Calculated properties

formula  space group  system  theory  remark  result
Ta2Ni3Pt3  P2_1/m  -  r2SCAN  -  root-mean-square band velocity at EF 2.74 10⁵ m/s
K2NiP2  Cmcm  -  r2SCAN  -  crystal density 2.71 g/cc; E_compound − E_competing phases -35 meV atom⁻¹; atomisation energy per atom 3.21 eV per atom
BaSiN2  I-42d  -  r2SCAN  without LO-TO splitting  highest-frequency Γ mode without LO–TO splitting 996 cm⁻¹
Cs3Ta(O2)4 (cesium tetraperoxotantalate)  I-42m  -  r2SCAN  -  calculated lowest direct bandgap 4.04 eV
SiAsH  P3m1  -  r2SCAN  -  formation energy from the elements -0.05 eV per atom
Re8RuAl2Si3  P4mm  -  r2SCAN  -  absorption length at 30.4 nm (TDDFT) 37.1 nm; absorption length at 58.4 nm (TDDFT) 5.8 nm; 30.4 nm reflectivity calculated with time-dependent DFT 0.44 %; 58.4 nm reflectivity calculated with time-dependent DFT 37.1 %
Ba2CdSi2O7  P-42_1m  -  r²SCAN, averaged at 300 K  -  average effective mass of holes 2.78 m_0
Cs3Rh6Bi2As4  I4/mmm  -  r2SCAN  -  middle plasma frequency divided by the lowest 3.9
NaSrTl2  Fm-3m  wavelength: 800, thickness: 10  PBEsol  -  minimum plasma energy over polarizations 5.80 eV; second-highest principal plasma energy divided by the highest 1; reflectance at 800 nm 84 %; −ε′/ε″ (800 nm) 2.09; CIELAB L* 89; CIELAB a* -4
SrPb2Sn  P4/mmm  -  r2SCAN  -  photon-energy span of the hyperbolic band 0.00 eV; chroma C* 2; CIELAB L* 93; CIELAB a* 0.00; b* color value (+ yellow, − blue) 1; minimum plasma energy over polarizations 4.17 eV
LaThSb2  R-3m  -  isotropic Eliashberg theory in PBEsol  -  isotropic Eliashberg Tc 0.0 K
Lu2Cu2Pb  Cmmm  -  r²SCAN+rVV10  -  total magnetic moment per atom 0.00 μ_B/atom